DFT results

Compound  Symmetry  Theory  Result
tetragonal Ba2GeBi5  I4mm  r²SCAN+rVV10  mean Bader charge (Ba) 1.27 e; mean Bader charge (Ge) -0.28 e; mean Bader charge (Bi) -0.45 e
rhombohedral Cs3Er3US8  R-3m  r²SCAN+rVV10  mean Bader charge (Cs) 0.81 e; mean Bader charge (Er) 1.98 e; mean Bader charge (U) 2.13 e; mean Bader charge (S) -1.31 e
Cs2VF4  I4/mmm  r²SCAN+U  mean Bader charge (Cs) 0.90 e; mean Bader charge (V) 1.61 e; mean Bader charge (F) -0.85 e
CsHSi2O5  Pnma  r²SCAN  mean Bader charge (Cs) 0.91 e; mean Bader charge (H) 0.66 e; mean Bader charge (Si) 3.34 e; mean Bader charge (O) -1.65 e
La2Cu3AuGe4  P-4m2  r²SCAN  mean Bader charge (La) 1.56 e; mean Bader charge (Cu) -0.23 e; mean Bader charge (Au) -0.88 e; mean Bader charge (Ge) -0.39 e
orthorhombic Hf2ZrS  Cmcm  r²SCAN  mean Bader charge (Hf) 0.39 e; mean Bader charge (Zr) 0.91 e; mean Bader charge (S) -1.70 e
Mg3Ir4Ge4  Immm  r²SCAN  mean Bader charge (Mg) 1.62 e; mean Bader charge (Ir) -1.51 e; mean Bader charge (Ge) 0.30 e
orthorhombic Mn5Si3  Cmmm  r²SCAN  mean Bader charge (Mn) 0.24 e; mean Bader charge (Si) -0.40 e
tetragonal TaNb14Mo  P4/mmm  r²SCAN  mean Bader charge (Ta) -0.21 e; mean Bader charge (Nb) 0.07 e; mean Bader charge (Mo) -0.73 e
HfMn4Pt15  P4/mmm  r²SCAN  mean Bader charge (Hf) 2.00 e; mean Bader charge (Mn) 1.12 e; mean Bader charge (Pt) -0.43 e
monoclinic Zr4Nb2C3Sb3  C2/c  r²SCAN  mean Bader charge (Zr) 1.66 e; mean Bader charge (Nb) 1.31 e; mean Bader charge (C) -2.07 e; mean Bader charge (Sb) -1.01 e
trigonal Cs3RbHg2Cl8  P-3m1  r²SCAN+rVV10  mean Bader charge (Cs) 0.89 e; mean Bader charge (Rb) 0.84 e; mean Bader charge (Hg) 0.88 e; mean Bader charge (Cl) -0.66 e
RuRh5Pt6  Immm  r²SCAN  mean Bader charge (Ru) 0.46 e; mean Bader charge (Rh) 0.17 e; mean Bader charge (Pt) -0.22 e
Rh6IrCu  C2/m  r²SCAN  mean Bader charge (Rh) -0.01 e; mean Bader charge (Ir) -0.14 e; mean Bader charge (Cu) 0.22 e
SrAu5Ga  I-4m2  r²SCAN  mean Bader charge (Sr) 1.46 e; mean Bader charge (Au) -0.42 e; mean Bader charge (Ga) 0.65 e
γ-NaAsSe2  -  r²SCAN+rVV10  mean Bader charge (Na) 0.85 e; mean Bader charge (As) 0.56 e; mean Bader charge (Se) -0.70 e